cubic GaP(110)/cubic CuCl(110) junction
functional: r²SCAN+rVV10 with HSE06 band edges
remark: not checked against measurements
barrier height for holes going from GaP to CuCl: 0.24 eV
barrier height for electrons going from CuCl to GaP: 0.09 eV